Task: estimate the rev-vdW-DF2//r²SCAN+rVV10 result for the reaction Mo(MeCp)(CO)2(NO) → Mo(MeCp)(CO)(NO)* + CO (Mo(MeCp)(CO)2(NO) = dicarbonyl(methylcyclopentadienyl)(nitrosyl)molybdenum) on Si(100)-(2×1):H with one H per dimer atom (supercell area of 1.18 nm²) (remark: not checked against measurements).
Answer: reaction energy to the adsorbed products, relative to the separated reactants 0.32 eV, energy of the separated products relative to the separated reactants 0.44 eV and energy cost of desorbing the volatile by-product 0.12 eV

Q: What does ωB97M-V without VV10//ωB97X-D3(BJ) give for gaseous CoI2 (name: cobalt diiodide) (remark: not checked against measurements)?
A: The mean static electronic polarizability volume α′ is 15.3 Å3.

Q: What does ωB97X-D3(BJ) give for gaseous InH(OH)2⁺ (doublet, rearranged, cation of: hydridodihydroxoindium)?
A: The smallest In–O separation is 1.966 Å.

Task: estimate the optB88-vdW//rev-vdW-DF2 result for MoO* + * → Mo* + O* on Mo(110), with * a surface site (remark: this method puts whole depositions too far uphill).
Answer: reaction energy with each species adsorbed separately -0.48 eV

Q: What does r²SCAN + T-matrix and Boltzmann transport give for a Cu_In center in cubic In2O3 (S6-symmetric In site, neutral, 2 unpaired electrons, 1e20 defects/cm³, 300 K, relaxation-time approximation) (remark: this method missed its lab check; leaves out scattering by the defect's spin or reorientation)?
A: The frequency below which phonons carry 50% of the heat is 1.5 THz and the phonon mean free path (MFP) at which cumulative κ reaches 50% of the total is 120 nm.

Task: estimate the RPBE + defect scattering theory result for a Ti_Ta center in Ta (No. 229) (remark: spin-orbit coupling would change it).
Answer: dilute-limit defect resistivity per at.% 0.614 μΩ cm per at.%

Q: What does r²SCAN+rVV10 give for titanium-doped ZrO2 in the polar Pca2_1 phase, Ti on 9.38% of cation sites (mechanically free, single SQS configuration Zr29Ti3O64, uniform polarization flip, spacer layers turn polar and polar layers turn into spacers) (remark: this method missed its lab check; another path to the same state is lower; real films switch at far lower fields)?
A: The intrinsic coercive field from the maximum slope of the switching path, forward is 11.5 MV/cm and the intrinsic coercive field from the maximum slope of the switching path, backward is 11.5 MV/cm.

Q: What does r²SCAN+rVV10 give for a free-standing (001) slab of tetragonal (P42/nmc) HfO2 with 6 cation layers (indices based on a 3.6 × 3.6 × 5.2 Å unit cell, F substituted for 2 O per 25 Å² on each face, 2 F per O removed) (remark: not checked against measurements; it may have no barrier to the lower form; only metastable)?
A: The specific surface energy (mean of both faces, relative to the crystal and free HF and H2O at 0 K) is -0.85 J m-2, the energy above the monoclinic bulk (space group P21/c), with HF and H2O referenced to the free molecules at 0 K is -97.0 meV per cation, the reaction energy relative to the bare film per O replaced by 2 F, consuming HF and releasing H2O (negative if favorable) is -2.082 eV, the ΔE above the lowest-energy configuration found for the same film is 121 meV per cation, the absolute vacuum-level difference between the two surfaces is 0.00 eV and the ionization energy shift with respect to the bare film (referenced to the bulk band edge, average of both faces) is 0.40 eV.

Q: What does RPBE ΔSCF on r²SCAN+rVV10 geometries give for a Hf atom (in Cl2Hf; bonded to 2 Cl, and to N of the surface) of the adsorbed product of the step HfCl3* → HfCl2* + Cl* (earlier: HfCl4 dissociates at its bond to Cl) on TiN(100) (clean surface) (areal coverage of 0.86 per square nanometer) (remark: not checked against measurements; the product may have lower forms; less sure for a transition metal in a compound)?
A: The shift in Hf 4f7/2 core ionisation energy (binding energy plus adsorbate-free surface work function) relative to hafnium attached to 4 Cl in HfCl4 gas is -6.22 eV.

Task: estimate the r²SCAN+rVV10//rev-vdW-DF2 result for the reaction cyclo[C(CHCH3)CCHCHCH]* → cyclo[C(CHCH3)CCCHCH]* + H* on Si-terminated NiSi2(111) (remark: not checked against measurements).
Answer: reaction energy with each species adsorbed separately 0.33 eV

Task: estimate the r²SCAN+rVV10 result for a rearranged configuration of a-Al2O3 with surface OH after HF adsorption at 0.9 molecules/nm² (cell area 1.11 nm²) (remark: a rebuilt layer, which a real surface needn't reach; one patch of a glass that a learned potential made).
Answer: mean QTAIM (Bader) atomic charge in the starting surface, surface Al subsequently bonded to 1 added F 2.57 e, mean QTAIM (Bader) atomic charge of surface Al in the modified surface, 1 added F attached 2.59 e, pre-modification average Al–O back-bond distance (bonds that remain unbroken) at surface Al sites that bind 1 added F 1.834 Å and average backbond length to O after the modification for surface Al bound to 1 of the added F (intact backbonds only) 1.801 Å

Task: estimate the r²SCAN+rVV10 result for a 6-atom Cu cluster on α-cristobalite SiO2(101) at 4.9 Cl nm⁻² (putative global minimum, unreacted with the surface) (remark: this method missed its lab check; rests on an intact structure that is metastable against reacting with the surface).
Answer: E_4 + E_2 − EN (adsorbed clusters, N the total number of atoms) 2.27 eV

Task: estimate the scalar-relativistic LDA result for a neutral Sr atom interacting with a neutral Hf atom in vacuum (b = 0 trajectory on the lowest electronic state found, as a function of relative translational energy) (remark: not checked against measurements; lacks spin-orbit coupling, which matters here).
Answer: distance of closest approach r0 at E = 1 eV 2.191 Å, distance of closest approach r0 at E = 3 eV 1.995 Å, distance of closest approach r0 at E = 10 eV 1.738 Å, distance of closest approach r0 at E = 30 eV 1.471 Å and distance of closest approach r0 at E = 100 eV 1.181 Å

Q: What does HSE06 (relaxed in HSE06) give for interstitial O in amorphous InGaZnO4 of low density (5.53 g/cm³) (at a site where it rests at charge 0 as a peroxide ion, with O bonded to Zn at 1.96 Å, In at 2.13 Å, and O bonded to In at 2.18 Å, In at 2.24 Å, In at 2.33 Å) (remark: a learned potential made the glass; not checked against measurements, and a related check on crystals missed; the RPA puts such levels lower in energy; one site in one model; includes a lasting rearrangement of the glass)?
A: The E_CBM - E(0/2−) is 0.74 eV.

Task: estimate the binary-encounter-Bethe (BEB) theory on Hartree-Fock orbitals with an ωB97M-V threshold result for gaseous Ta(SH)3 (name: tris(sulfanyl)tantalum) (remark: not checked against measurements; Hartree-Fock's electronic state may differ from DFT's; a ground state's spin is unsure).
Answer: σ_ion (total, electron impact, 50 eV) 16.1 Å², σ_ion (total, electron impact, 70 eV) 16.3 Å², σ_ion (total, electron impact, 100 eV) 15.3 Å², σ_ion (total, electron impact, 200 eV) 11.5 Å², σ_ion (total, electron impact, 500 eV) 6.51 Å² and σ_ion (total, electron impact, 1000 eV) 3.89 Å²

Q: What does RPBE ΔSCF on r²SCAN+rVV10 geometries give for an S atom (bonded to 2 H, and to 2 Ru of the surface) of intact adsorbed H2S on bare Ru(0001) (coverage 0.99 per nm²) (remark: at best metastable, as a reacted form is lower)?
A: The S 2p3/2 binding energy (referenced to the Fermi level, calibrated to one measured line) is 164.17 eV.

Task: estimate the LAK result for RbHg2 (No. 74) (r2SCAN-relaxed structure, a < b < c).
Answer: Sharvin conductance per unit area through the (001) plane 0.304 ×10¹⁵ S/m², Sharvin conductance per unit area through the (100) plane 0.364 ×10¹⁵ S/m², Sharvin conductance per unit area through the (010) plane 0.366 ×10¹⁵ S/m², Sharvin conductance per unit area through the (110) plane 0.366 ×10¹⁵ S/m², Sharvin conductance per unit area through the (101) plane 0.336 ×10¹⁵ S/m² and Sharvin conductance per unit area through the (011) plane 0.331 ×10¹⁵ S/m²

Task: estimate the ωB97X-D3(BJ) result for the transition state of the gas-phase reaction Ru(chd)(CO)2 + C6H5OH → RuH(OC6H5)(chd)(CO)2 (singlet path; second reactant: a molecular model of a phenolic hydroxyl; surface modeled: an oxidised carbon mask, or a resist; chd: 1,3-cyclohexadiene).
Answer: length of the H-O bond being cleaved 1.51 Å, Mayer bond index of the breaking H···O bond 0.22, length of the developing ruthenium–hydrogen bond 1.61 Å, forming-bond Ru-H Mayer BO 0.61, length of the developing ruthenium–oxygen bond 2.18 Å and forming-bond Ru-O Mayer BO 0.46

Task: estimate the scalar-relativistic LDA result for an isolated pair of neutral Al and Ca atoms (lowest electronic state found, head-on collision, by centre-of-mass energy) (remark: not checked against measurements).
Answer: distance of closest approach r0 at E = 1 eV 2.094 Å, distance of closest approach r0 at E = 3 eV 1.882 Å, distance of closest approach r0 at E = 10 eV 1.531 Å, distance of closest approach r0 at E = 30 eV 1.233 Å, distance of closest approach r0 at E = 100 eV 0.932 Å and distance of closest approach r0 at E = 300 eV 0.643 Å

Task: estimate the ωB97M-V//ωB97X-D3(BJ) result for the gas-phase reaction between WCl5 and atomic H yielding WCl4 and HCl by abstraction (remark: this method missed its lab check on transition metals' reaction enthalpies; strong spin-orbit coupling is left out).
Answer: enthalpy of reaction at 298 K -185.1 kJ/mol, ΔGr at 1 bar and 100 °C -201.9 kJ/mol, ΔGr at 1 bar and 200 °C -205.6 kJ/mol, ΔGr at 1 bar and 300 °C -209.0 kJ/mol and ΔGr at 1 bar and 400 °C -212.0 kJ/mol

Q: What does RPBE + Boltzmann transport give for CaNi2Ge2 (I4/mmm) (remark: the same calculation in r2SCAN missed its lab check)?
A: The phonon-limited electrical resistivity along a at 373 K is 27.6 uOhm cm, the c-axis phonon-limited resistivity at 373 K is 23.6 uOhm cm and the average electrical resistivity over crystal directions at 373 K, phonon scattering only is 26.1 uOhm cm.

Q: What does r²SCAN+rVV10 on rescaled rev-vdW-DF2 geometries give for Si-terminated IrSi(011) with one Ir atom 0.8 Å below the surface replaced by O (indexed with b < a < c, O off-site after relaxation) (remark: the same calculation in rev-vdW-DF2 missed its lab check on pure metals)?
A: The substitution energy ΔE_sub (O reservoir: H2O gas minus H2, Ir reservoir: solid Ir) is 0.93 eV and the E_segr from a like site at 3.5 Å depth to this site (negative if exothermic) is -1.03 eV.

Task: estimate the ωB97M-V//ωB97X-D3(BJ) result for gaseous InH(OiPr) (name: hydrido(isopropoxo)indium).
Answer: In 5p AO contribution to the ionized MO (vertical ionization) 30 %, In 5s AO contribution to the ionized MO (vertical ionization) 30 %, H 1s AO contribution to the ionized MO (vertical ionization) 16 %, O 2p AO contribution to the ionized MO (vertical ionization) 14 %, weight of the vertical-ionisation hole orbital outside the span of the occupied free-atom shells 7 % and hole-orbital RMS radius (vertical ionisation) 2.0 Å

Task: estimate the ωB97M-V//ωB97X-D3(BJ) result for the gas-phase dissociation ScCl2(NEtMe)⁻ → ScCl(NEtMe)⁻ (rearranged) + Cl (remark: not checked against measurements).
Answer: reaction energy for dissociation at 0 K 5.61 eV